hydroxylated (101) face of α-cristobalite SiO$_{2}$ with 4.9 OH nm⁻² present as single silanols, gain peak (mostly the O-H stretch of weakly hydrogen-bonded OH bonded to Si; the higher in wavenumber of 2 such) in the infrared difference spectrum (after less before, reacting groups only, field normal to the surface, 20 cm-1 line width) of the step O-H* + RuCpEt(CO)2 → O-Ru(C5H5)(CO)2* + C2H6, 1.6 nm² cell
functional: r²SCAN+rVV10
remark: not checked against measurements; the product may have lower forms
IR intensity gained per cell (single-line equivalent at equal height): 57 km/mol